Calculated properties

VCo2B4 in Immm, (141) surface, no spin / r²SCAN / workfunction 4.80 eV
La3Ge2 (lanthanum germanide) in R-3, rhombohedral, (0001)-oriented surface / PBEsol / workfunction 2.70 eV
ordered Hf0.2Ti0.8N(10-17) slab in R-3m, rhombohedral / r²SCAN / workfunction 3.37 eV
Cr2SbO6(101) slab in P42/mnm, tetragonal / r²SCAN / workfunction 5.83 eV
Ru2Ir3B3 in P63/mmc, (10-12) surface / r²SCAN / workfunction 5.15 eV
W4B3 in C2/m, (001) surface / r²SCAN / workfunction 4.66 eV
YSi in Cmcm, (010) surface / r2SCAN+rVV10 / workfunction 4.50 eV
Pd2Cu in I4/mmm, (103) surface / r²SCAN / workfunction 5.11 eV
TiFeCo2 in P4/mmm, (104) surface / r²SCAN / workfunction 4.51 eV
MoTc2B (molybdenum technetium boride) in Cmcm, orthorhombic, (131)-oriented surface / r²SCAN / workfunction 4.52 eV
YCoGa in Pnma, (201) surface / r²SCAN / workfunction 3.67 eV
Ti3Co4Be7Si (titanium cobalt beryllium silicide) in R-3m, rhombohedral, (10-14)-oriented surface / r²SCAN / workfunction 4.14 eV
VGa2Al in I-4m2, (112) surface / r2SCAN+rVV10 / workfunction 4.37 eV
Ti6O11 in C2/m, (110) surface / r²SCAN / workfunction 4.08 eV
intermetallic Ru2ZrAl(101) slab in P4/mmm, tetragonal / r²SCAN / workfunction 4.16 eV
NiPt3Si4 (nickel platinum silicide) in P21/m, monoclinic, (012)-oriented surface, non-spin-polarized / r²SCAN / workfunction 4.96 eV
rock salt ThGe(100) slab / PBEsol / workfunction 3.96 eV
Ca2NiSi3 (calcium nickel silicide) in C2221, orthorhombic, (001)-oriented surface, non-spin-polarized / r²SCAN / workfunction 3.65 eV
LuCo2P2 in I4/mmm, (001) surface / r²SCAN / workfunction 3.04 eV
Th4MnFe3Si4 (thorium manganese iron silicide) in P-42m, tetragonal, (001)-oriented surface / r²SCAN / workfunction 2.34 eV
intermetallic CaPt2Ga2(001) slab in I4/mmm, tetragonal / r²SCAN / workfunction 2.76 eV
intermetallic ZrSn(101) slab in Cmcm, orthorhombic / r²SCAN / workfunction 4.25 eV
perovskite CaNbO3(121) slab / r²SCAN / workfunction 2.97 eV
Ti6Ru6OsAl in R-3, (3-1-21) surface / r²SCAN / workfunction 3.99 eV